compound; space group; theory; net spin moment [μB/atom]
CaMg4In5; P4/m; DFT-r2SCAN; 0.00